1. zinc-blende SiGe, substitutional Co impurity at the Si site, ordered alloy, lowest-energy configuration for each charge state: HSE06 (remark: not checked against measurements) relaxation volume ΔV_rel of the -2 charge state, Fermi energy at the valence band edge 2.4 Å^3, relaxation volume in charge state -2 with the Fermi level at the conduction band minimum 8.1 Å^3, sensitivity of the defect formation energy to biaxial tensile strain in the (001) plane, charge state -2, electron chemical potential at the VBM -17 meV/%, formation energy strain slope, uniaxial tension ∥ [110], q = -2, EF − E_VBM = 0 -8 meV/%
2. bixbyite In2O3, substitutional Cr impurity at the In site, C2-symmetric In site, charge +1, 2 unpaired electrons: PBEsol distance between Cr and its 2 nearest O neighbours 1.90 Å, force constant k of the Cr–O stretch (2 nearest O atoms) 3.9 eV/Å², distance from Cr to each of its 3rd to 4th closest O neighbors 1.92 Å, spring constant for stretching between chromium and the 3rd to 4th closest oxygen atoms 3.5 eV/Å², distance from Cr to each of its 5th through 6th closest O neighbors 2.10 Å, radial spring constant between chromium and the 5th to 6th closest oxygen atoms 0.6 eV/Å²
3. baddeleyite-type HfO2, substitutional Ni impurity at the Hf site, charge +1, spin 1/2, about C1 symmetry, nucleus: Hf with 7 O at 2.04 to 2.37 Å, 2.37 Å from the atom with the most spin: HSE06 (remark: hardly checked against measurements for such a metal; a lower, rearranged state exists; the ground state is unsure; the isotropic part lacks core polarization) principal component of A(¹⁷⁷Hf) with the smallest absolute value -10.2 MHz, principal component of A(¹⁷⁷Hf) with the second-largest magnitude -10.6 MHz, largest-magnitude principal value of the ¹⁷⁷Hf hyperfine tensor -11.9 MHz
4. 4H-SiC(000-1) that is otherwise covered with H, reaction SiH2Cl2(g) → SiH2Cl* + Cl* (dissociative adsorption) at two neighbouring top atoms (bare C and bare C), surface cell area 0.98 nm²: r2SCAN+rVV10 (remark: its electronic state is in doubt) d(Si–C) at the TS (bond formed) 2.35 Å, d(Cl–C) at the TS (bond formed) 2.78 Å, TS bond length of the Si–Cl bond that is cleaved 2.10 Å, lower bound on the imaginary vibrational wavenumber of the transition state 273 cm⁻¹
5. step in which adsorbed CH3N(C)CH2CNCH3 and adsorbed O react to give adsorbed CH3N(C)CH2CNCH2 and adsorbed OH on Ni(111): harmonic transition-state theory on optB88-vdW//rev-vdW-DF2 (remark: the same calculation in rev-vdW-DF2 missed its lab check on barriers) log10 of the forward rate coefficient in s⁻¹ per surface site at 200 °C, for unit coverages of the reactants 1.3, log10 of the forward rate coefficient in s⁻¹ per surface site at 300 °C, for unit coverages of the reactants 3.3, log10 of the forward rate coefficient in s⁻¹ per surface site at 400 °C, for unit coverages of the reactants 4.7, log10 of the backward rate constant in site⁻¹ s⁻¹ at 300 °C and unit coverages 8.9
6. perovskite-type SrHfO3, Pnma phase, (111) film biaxially strained by 0%: r2SCAN+rVV10 (remark: not checked against measurements) fractional contribution of oxygen to the valence band edge 0.93, fraction of Hf character at the bottom of the conduction band 0.83, fraction of Sr character at the bottom of the conduction band 0.11, fraction of O character at the bottom of the conduction band 0.06
7. N2O* dissociation to NO* and N* on the Ru(0001) surface with 1.9 preadsorbed EtCp ligands per nm², 1.59 nm² surface supercell: harmonic transition-state theory on optB88-vdW//rev-vdW-DF2 (remark: the same calculation in rev-vdW-DF2 missed its lab check on clean surfaces' barriers) log10 of the forward rate constant in s⁻¹ at 200 °C 11.5, log10 of the forward rate constant in s⁻¹ at 300 °C 11.8, log10 of the forward rate constant in s⁻¹ at 400 °C 12.0, log10 of the backward rate constant in site⁻¹ s⁻¹ at 300 °C and unit coverages -5.0, log10 γ (reaction probability per gas-phase collision with the surface, no blocking by the layer, 300 °C) 0.0
8. reaction Pt(CH3)2(CO)2(g) + SiH3N(CH3)2(g) → PtSi(s) + CH3NCH2(g) + 2 CO(g) + 2 H2(g) + 2 CH3(g): optB88-vdW//rev-vdW-DF2 (remark: this method missed its lab check, putting depositions too far uphill) ZPE-uncorrected reaction energy (electronic energies only) 4.13 eV, Gibbs free energy change at 200 °C for gaseous reactants and products each at 1 bar 0.45 eV, Gibbs free energy change at 300 °C for gaseous reactants and products each at 1 bar -0.20 eV, Gibbs free energy change at 400 °C for gaseous reactants and products each at 1 bar -0.85 eV